DFT results

With HSE06, we obtain for Pt on Sc's site in cubic Sc2O3 [Ia-3] (on the 24d site with 6 O neighbours at a mean 2.12 Å) a minimum Pt–O interatomic distance in charge state +3 of 1.88 Å, a Pt dopant offset from the lattice site at q = +3 of 0.00 Å, a minimum Pt–O interatomic distance in charge state +2 of 1.96 Å, a Pt dopant offset from the lattice site at q = +2 of 0.03 Å, a minimum Pt–O interatomic distance in charge state +1 of 2.03 Å and a Pt dopant offset from the lattice site at q = +1 of 0.06 Å. Calculations on a free-standing (110) nanofilm (thickness 1.14 nm) of Cu (copper) [Fm-3m, no. 225] (9 layers of atoms, upper face decorated with ordered fluorine adatoms at an areal density of 5.5 nm⁻²) with RPBE on rescaled r2SCAN geometries (remark: not checked against measurements) yield a surface binding energy per adsorbed F atom with respect to ½ F2 (negative if favourable, not ZPE-corrected) of -2.94 eV.